Compound  System  Method  Remark  Si 2p3/2 binding energy (referenced to the vacuum level of the adsorbate-free surface, calibrated to one measured line) [eV]  Si 2p3/2 relative binding energy (substrate line set to zero) [eV]
H–Si(100)(2×1) with one Si–H bond per dimer atom  surface Si atom (bonded to H and 3 Si; 1.4 Å below the adsorbate-free surface's top heavy atom) beside intact adsorbed MoOCl4, θ = 0.85 nm⁻²  HSE06 ΔSCF on r²SCAN+rVV10 geometries  its lab check passed, but had no case like this; partly dissociated, with a bond stretched by over 18%; at best metastable, as a reacted form is lower; a bond of the surface opens  104.08  0.17